[rev-vdW-DF2] clean Ni(111), ordered monolayer of the carboxylic acid C12H24O2 (R-COOH → RCOO* + ½ H2, R = undecyl), 4.81 molecules per square nanometre, with 1 in the computational cell (remark: not checked against measurements; uncertain by about 0.2 μB): spin moment of the ferromagnetic slab after coating minus that before = 0.2 μB per molecule
[rev-vdW-DF2] clean Co(0001), ordered monolayer of the carboxylic acid C12H25NO2 (R-COOH → RCOO* + ½ H2, R = 11-aminoundecyl), 5.44 molecules per square nanometre, with 2 in the computational cell (remark: not checked against measurements; uncertain by about 0.2 μB): spin moment of the ferromagnetic slab after coating minus that before = 0.0 μB per molecule